Calculated properties

Task: estimate the PBEsol on r²SCAN geometries result for 1/6[11-2](111) slip in indium phosphide (space group F-43m) (glide set, 2% biaxial tensile strain in the slip plane) (remark: not checked against measurements).
Answer: unstable stacking-fault energy, relaxed only along the normal 1025 mJ/m² and γ-surface energy at the full slip vector, atoms relaxed only perpendicular to the slip plane 25.2 mJ/m²

Task: estimate the one-shot HSE06 on r²SCAN+rVV10 orbitals and geometries result for a freestanding ZrO2 membrane with (111) faces and 2 cation layers, derived from the cubic Fm-3m polymorph (adsorbate-free, no symmetry breaking allowed) (remark: this method missed its lab check; keeps its phase only while its symmetry is held; the k-mesh can miss a band edge).
Answer: ionization energy from the bulk VBM averaged over both surfaces 7.72 eV

Q: What does optB88-vdW//rev-vdW-DF2 give for the reaction Mo(NH)Cl2* + H* → Mo(NH)Cl* + HCl* on Mo/N-terminated β-Mo2N(001) (remark: the same calculation in rev-vdW-DF2 missed its lab check; the saddle is only one stage's, and another may be higher; DFT didn't follow the whole path)?
A: The activation energy Ea (reference: reactants adsorbed separately) is 2.35 eV.

Q: What does r²SCAN on r²SCAN+rVV10 geometries give for a freestanding HfO2 membrane with (011) faces and 8 cation layers, derived from the polar oIII polymorph (Pca2_1) (polarization along c, HCl adsorbed on both sides, 1 per side per 37 Å² surface cell) (remark: not checked against measurements; includes the effect of the field from its faces' net charge; it may have no barrier to the lower form; only metastable)?
A: The slab energy in excess of the bulk crystal and free HCl at 0 K, divided by the total area of both surfaces is 0.860 J m⁻² and the relative energy (references: bulk monoclinic P21/c and free HCl, 0 K) is 311.0 meV per cation.

Task: estimate the transition-state theory on r²SCAN+rVV10 result for the reaction HfCl4 → HfCl3* + Cl* at a full inhibitor layer of thiophene (bound by thiophene → C4H4S*; 2.7 per nm²), less one molecule per cell, on clean (110) facet of W (cell footprint 1.48 nm², gas pressure set to 10 Pa) (remark: not checked against measurements; an unconfirmed saddle; the product can fall back, so it assumes a further step that takes 1 s; with estimated vibrations).
Answer: log10 of the site-normalised net rate (s⁻¹) at 150 °C, parallel reactions not considered -5.8, log10 of the site-normalised net rate (s⁻¹) at 250 °C, parallel reactions not considered -4.6 and log10 of the site-normalised net rate (s⁻¹) at 350 °C, parallel reactions not considered -3.8

Q: What does PBEsol give for Pca2₁ HfO2 with 6.25% Nd on cation sites, compensated by vacancies on 1.56% of O sites (single-domain (111) epitaxial film at +2% in-plane biaxial strain, single Hf30Nd2O63 SQS, 1 ∥ long axis, 3 ∥ polarization defined relative to the fluorite phase) (remark: not checked against measurements)?
A: The elastic stiffness constant C44 is 76 GPa, the elastic stiffness constant C55 is 55 GPa and the elastic stiffness constant C66 is 95 GPa.

Q: What does PBEsol ΔSCF on r²SCAN geometries give for fluorine replacing oxygen next to a vacancy on the tin sublattice in rutile tin dioxide (charge -3, atom: Sn with 5 O at 1.93 to 2.11 Å and 1 F at 2.08 Å, 2.1 Å from the defect) (remark: such values missed their lab check, which had only other elements)?
A: The Sn 3d core-level shift relative to the perfect crystal is -0.96 eV.

Task: estimate the ωB97X-D3(BJ) result for the gas-phase abstraction Ni(acac)2 + OH → Ni(CH3C(O)CHC(CH2)O)(acac) + H2O (acac: acetylacetonate) (remark: a ground state's spin is unsure).
Answer: ΔrS(298 K, 1 bar) 4.9 J/(mol K) and zero-point vibrational energy contribution to the heat of reaction -1.4 kJ/mol